When RbIBr2 (phase not stated) is measured, the density is 3.84 g/cm³. Calculations on RbIBr2 in Pa-3, no. 205 with r2SCAN+rVV10 yield a density of 4.05 g/cm³ and a cohesive energy of 2.38 eV/atom. Calculations on Rb2SeBr6 in Fm-3m, no. 225 with rev-vdW-DF2 yield a density of 4.19 g/cm³ and an energy above competing phases of -84 meV/atom. Calculations on monoclinic double perovskite Pb2NiOsO6 with r2SCAN yield a density of 10.22 g/cm³, an energy above competing phases of 30 meV/atom, a cohesive energy of 4.73 eV/atom and a states at Fermi level of 0.23 per eV per atom. With r2SCAN, we obtain for Y2Pt2In in C2/c, no. 15 (no spin) a density of 10.34 g/cm³, a cohesive energy of 5.54 eV/atom and a states at Fermi level of 0.56 per eV per atom. Experimentally, Sb2S3 (Pnma) has a cohesive energy of 3.12 eV per atom (heats of formation). Experimentally, Sb2S3 (stibnite, Pnma) has a density of 4.63 g/cm³ (specific gravity of mineral). Calculations on Sb2S3 in P21/m with r2SCAN+rVV10 yield a density of 4.15 g/cm³, an energy above competing phases of 44 meV/atom and a cohesive energy of 3.24 eV/atom. With r2SCAN+D3, we obtain for Cd3GaSbTe3 in R3m, no. 160 a density of 5.74 g/cm³ and an energy above competing phases of 33 meV/atom. Calculations on Sc2MnFeNi8 in P-4m2, no. 115 with r2SCAN yield a density of 7.40 g/cm³, an energy above competing phases of 34 meV/atom, a cohesive energy of 4.74 eV/atom and a states at Fermi level of 0.96 per eV per atom. Calculations on La2CrO2Br4 in P21/m, no. 11 with r2SCAN+U yield a density of 4.77 g/cm³ and an energy above competing phases of 53 meV/atom.